compound; symmetry; system; method; remark; result
LiMnI4; P2/m; -; HSEsol; -; largest spin moment on one atom 4.267 μB
K3NiO2; P42/mnm; under biaxial strain of -2% in the (110) plane; DFT-HSE06; -; largest spin moment on one atom 0.932 μB
Mo3VSe8; P-6m2; -; rMS-RPBEl; -; largest spin moment on one atom 1.069 μB
AlFeO3; R3c; -; PBEsol+SOC; not the ground state; "largest spin moment on one atom 3.998 μB; largest orbital moment on one atom, in size 0.019 μB"